TiMoNiAl5 (P2) by r²SCAN → mean distance from the Mo site to its 12 nearest neighbours 2.746 Å